Calculated properties

## Si0.5Ge0.5(100)-(2×1), with one H on each dimer atom, band of the antisymmetric C-H stretch of CH2 bonded to C and N (one mode per cell) at the reacting site after the step Si-H* + Hf(NEtMe)4 → Si-Hf(NEtMe)3* + HNEtMe, 1.2 nm² cell
r²SCAN+rVV10 results
remark: not checked against measurements; one random arrangement of the alloy; the product may have lower forms
out-of-plane IR intensity per cell: 16 km/mol

## 4H-SiC(0001), with one OH on each top Si atom, band of the bend of OH bonded to Si (mixed with the Si-O stretch of OH bonded to Si; the 4th highest in wavenumber of 4 such; one mode per cell) at the reacting site after the step O-H* + Hf(NMe2)4 → O-Hf(NMe2)3* + HNMe2, 1.0 nm² cell
rev-vdW-DF2 results
remark: not checked against measurements; an idealized termination; the product may have lower forms
out-of-plane IR intensity per cell: 2.2 km/mol

## β-Si$_3$N$_4$(0001) with 6.0 NH$_2$/nm² and 6.0 NH/nm², band of the wag of CH2 bonded to C and N (mixed with the umbrella of CH3 bonded to C; 2 modes per cell) at the reacting site before the step N-Hf(NH2)(NEtMe)2* + NH3 → N-Hf(NH2)2(NEtMe)* + HNEtMe (earlier: Hf(NEtMe)4 binds at N-H and loses NEtMe as HNEtMe, then NH3 replaces the grafted group's NEtMe with NH2, releasing HNEtMe), 1.5 nm² cell
rev-vdW-DF2 results
remark: not checked against measurements
out-of-plane IR intensity per cell: 1.3 km/mol

## θ-TaN(0001), with a full layer of NH in the places of the next N, band of the symmetric Ta-N stretch of NH bonded to three Ta (mixed with the skeletal bend at NH bonded to three Ta; 11 modes per cell), 0.9 nm² cell
r²SCAN+rVV10 results
remark: not checked against measurements; an idealized termination
out-of-plane IR intensity per cell: 0.0 km/mol

## uncovered (0001) face of ruthenium, band of the C-H stretch of CH3 bonded to Ru and Si (the higher in wavenumber of 2 such; 2 modes per cell) at the reacting site after the step SiHMe3 → SiMe3* + H*, 1.0 nm² cell
rev-vdW-DF2 results
remark: not checked against measurements; the product may have lower forms
out-of-plane IR intensity per cell: 6.4 km/mol

## hydroxylated α-Al$_2$O$_3$(0001) with terminal and bridging OH densities of 5.1 and 5.1 nm⁻², band of the antisymmetric Al-O stretch of OH bonded to three Al (mixed with the bend of OH bonded to Al; motion of the slab's own bonds; 9 modes per cell), 1.4 nm² cell
DFT (PBEsol) results
remark: not checked against measurements
out-of-plane IR intensity per cell: 2.8 km/mol

## Si(100)-2×1 saturated with one OH and one H per dimer (OH groups aligned on one side of the row), band of the Si-O stretch of O bonded to Mo and Si (mixed with the Mo-O stretch of O bonded to Mo and Si; one mode per cell) at the reacting site before the step O-H* + O-MoO2Cl* → (O)2MoO2* + HCl (earlier: MoO2Cl2 binds at O-H and loses Cl as HCl), 1.2 nm² cell
DFT (PBEsol) results
remark: not checked against measurements; another conformer than in r2SCAN+rVV10
out-of-plane IR intensity per cell: 3.0 km/mol

## (101)-oriented alpha-cristobalite SiO$_2$ with 4.9 Q3 Si-OH surface sites per nm², band of the bend of OH bonded to Si (mixed with the Si-O stretch of OH bonded to Si; motion of the slab's own bonds; the 4th highest in wavenumber of 6 such; one mode per cell) at the reacting site before the step Si-O-H* + HfCl4 → Si-O-HfCl3* + HCl (earlier: SiCl4 binds at O-H and loses Cl as HCl, then H2O replaces the grafted group's Cl with OH, releasing HCl (three times)), 1.6 nm² cell
rev-vdW-DF2 results
remark: not checked against measurements
out-of-plane IR intensity per cell: 0.1 km/mol